DFT results

AlInPSb in P21/m by PBEsol → bulk modulus K 46 GPa
C4Ca2N4S3Se in P1 by BLYP (remark: doubtful) → effective mass of electrons 1.56 m_0
LaY3 in P-6m2 by SevenNet-l3i5 (machine-learned potential) → polycrystalline shear modulus in the Voigt-Reuss-Hill approximation 11.95 GPa, Hill-averaged Young's modulus 32.31 GPa, single-crystal elastic constant C11 50.60 GPa, single-crystal elastic constant C12 25.49 GPa, single-crystal elastic constant C13 29.72 GPa, single-crystal elastic constant C33 57.54 GPa
Cl4KO2RbRu in I-4m2 by M06-2X → calculated electronic band gap 6.07 eV
ordered Ta0.5Nb0.5W3 in Cmmm by PBEsol → electronic density of states near the Fermi level (within about 0.2 eV) 0.396 states/eV per atom, polycrystalline shear modulus in the Voigt-Reuss-Hill approximation 131.0 GPa, Hill-averaged Young's modulus 341.7 GPa, Poisson's ratio ν_H in the Hill approximation 0.304, longitudinal sound speed in the polycrystalline material 5.114 km/s, aggregate shear-wave velocity V_S 2.714 km/s
SrIr2As2 in I4/mmm by r2SCAN → out-of-plane (c-axis) ρλ product 12.31 10⁻¹⁶ Ω m²
CuPt3 in P4/mmm, in the Au3Cu lattice by rev-vdW-DF2 → calculated electronic band gap 0.00 eV
AlMo in P4/nmm by OFR2 → electronic density of states near the Fermi level (within about 0.2 eV) 0.479 states/eV per atom, average v_F 4.620 10⁵ m/s
Pb7S5SeTe in R3m by PBEsol (remark: doubtful: the gap is so narrow that the bands may be inverted) → hole eff. mass (directional harmonic avg.) 0.105 m_0
Sr2CdCl6 in P-31m, at 1.5 GPa by HSE06+D3 → calculated smallest direct gap 5.294 eV
L12 zirconium trialuminide in Pm-3m, at 6 gigapascals by HSE06 → electronic density of states near the Fermi level (within about 0.2 eV) 0.438 states/eV per atom, average v_F 7.390 10⁵ m/s
CdSSe5Zn5 in Pm by PBEsol → lowest ω_opt(Γ) (< 0 if imaginary) 38.54 1/cm
NaTbO2 in I41/amd, +1% biaxial strain in the (001) plane, other dimensions held by r2SCAN → lowest ω_opt(Γ) (< 0 if imaginary) 81.90 1/cm
Bi3GaO in Pm-3m by r2SCAN → electronic density of states near the Fermi level (within about 0.2 eV) 0.846 states/eV per atom
ordered MnSb0.2As0.8 in Immm by SCAN → electronic density of states near the Fermi level (within about 0.2 eV) 0.290 states/eV per atom, spin polarization P close to the Fermi level 59.95 %, maximum site-projected spin moment 4.123 Bohr magnetons
AlAs6Ga4Sc in P3m1 by PBEsol → calculated electronic band gap 0.73 eV
barium aluminum niobate in Fm-3m, +3% uniaxial deformation along [111], cell otherwise fixed by HSE06+BSE → E_b^exc of the direct-exciton ground state 0.767 eV, refractive index at 589 nm including excitonic effects 2.268
F6K3Zn in P-1, +3% equibiaxial strain in (001), other strain components zero by r2SCAN (remark: doubtful: a missing or small moment may come from starting with too little spin, or none) → calculated electronic band gap 0.00 eV
Al6Co4NbTa in I4/mmm, in the TaNbRh4Al6 lattice by optPBE-vdW → electronic density of states near the Fermi level (within about 0.4 eV) 0.583 states/eV per atom, spin polarization P close to the Fermi level 8.76 %, maximum site-projected spin moment 0.228 Bohr magnetons
Ba2O6RuZn in Fm-3m, -1% uniaxial strain parallel to [111] by v2-sregTM (remark: not the ground state) → magnetic moment 0.20 Bohr magnetons per atom
Cd2SeTe3Zn2 in P3m1 by r2SCAN → lowest ω_opt(Γ) (< 0 if imaginary) 24.20 1/cm, average κ_L at 300 K 2.373 W/m-K, κ_ph(300 K) perpendicular to the c axis 2.429 W/m-K, κ_L,c(300 K) 2.262 W/m-K, lattice thermal conductivity (κ_xx + κ_yy + κ_zz)/3 at 300 K with one isotope per element 2.398 W/m-K
Sr3Cu2O5 in Immm by LDA (remark: doubtful: it includes the strain energy of another functional's geometry) → ΔH_f -2.29 eV atom⁻¹
strontium carbide in P42/mnm by HSE06 → calculated smallest direct gap 3.558 eV
HfAuIn in F-43m, +1% biaxial strain in the (001) plane by HSE06 → calculated electronic band gap 0.54 eV
As4Se3 in R-3m, at 3 GPa by sX-LDA → volume per atom 20.1 Å3/atom
TaVSi in Imma by optPBE-vdW → electronic density of states near the Fermi level (within about 0.2 eV) 0.725 states/eV per atom
Pb6S3SnTe4 in Cm by PBEsol (remark: doubtful: a label or description may not fit the structure that was computed) → mean radius of the first coordination shell around the lead site 2.978 Å
ScAgSe2 in C2/m by r2SCAN → ΔH_f -1.27 eV atom⁻¹
SSeTlY in P-6m2, -3.6% uniaxial deformation along [0001], cell otherwise fixed by LC-ωPBE → calculated electronic band gap 5.87 eV
Cu4RhZn in F-43m by vdW-DF-cx → volume per atom 12.4 Å3/atom
Au4Ga3Hf4In in P-43m, at 2 gigapascals by HSE06 → lowest ω_opt(Γ) (< 0 if imaginary) 86.19 1/cm
Ba3MgO in Pm-3m by r2SCAN → electronic density of states near the Fermi level (within about 0.2 eV) 0.899 states/eV per atom, direction-averaged ω_p 3.165 eV, direction-averaged ρλ 21.26 10⁻¹⁶ Ω m²